Computed values

compound, space group, method, C44 [GPa], ν_H, longitudinal wave velocity of the polycrystalline aggregate [km/s], polycrystalline transverse sound velocity [km/s], Debye temperature from elastic constants [K]
RbTlSc2S4, P-6m2, SevenNet-0 (machine-learned potential), 18.09, 0.295, 4.176, 2.252, 258.6
rhombohedral Ca₄HgPb₂, R-3m, PET-MAD-S 1.6 (machine-learned potential), 22.70, 0.206, 3.289, 2.002, 207.3
tetragonal AgCrRh₂, P4/mmm, PET-OMat-S (machine-learned potential), 78.63, 0.317, 4.967, 2.569, 352.2
tetragonal V₅Ga₄, I4/mmm, PET-OMat-S (machine-learned potential), 73.29, 0.329, 5.281, 2.665, 366.4